β-silicon carbide, boron substitutional on carbon adjacent to a phosphorus substitutional on silicon (B_C–P_Si), 3C polytype, charge +1, spin 1/2, about Cs symmetry, nucleus: C with 4 Si at 1.87 to 1.89 Å, 3.15 Å from the atom with the most spin, mean of 2 alike; r²SCAN on HSE06 geometries (remark: probably depends on the cell's size); net spin on the atom (in its Voronoi cell) 0.022 electrons
orthorhombic hafnia (HfO2) [Pca21], carbon substitutional on oxygen adjacent to a nitrogen substitutional on oxygen (C_O–N_O), charge 0, spin 1/2, on the O site with 4 Hf at a mean 2.18 Å and the O site with 4 Hf at a mean 2.18 Å, about C1 symmetry, nucleus: Hf with 6 O at 2.03 to 2.38 Å and 1 C at 2.57 Å, 2.57 Å from the atom with the most spin; HSE06 (remark: the electron may be partly the host's own); net spin on the atom (in its Voronoi cell) 0.048 electrons; net s spin on the atom (in its PAW sphere) 0.001 electrons; net p spin on the atom (in its PAW sphere) 0.004 electrons; net d spin on the atom (in its PAW sphere) 0.031 electrons